{"compound": "β-gallia", "space_group": "C2/m", "system": "arsenic substitutional on gallium, oct. Ga site, charge state 0", "method": "r2SCAN + T-matrix", "remark": "not checked against measurements", "lowest-lying phonon scattering resonance frequency, phase-shift derived, sharp or broad [THz]": 5.8}